Simulation summary

At the DFT (PBEsol) level, Ti₆AgAl (space group P6̄m2) shows a second-order elastic constant C44 of 44.33 GPa, a Voigt-Reuss-Hill Poisson ratio ν_VRH of 0.331, a longitudinal sound speed in the polycrystalline material of 5.895 km/s, an isotropic aggregate VS of 2.965 km/s and a θD^el of 390.1 K.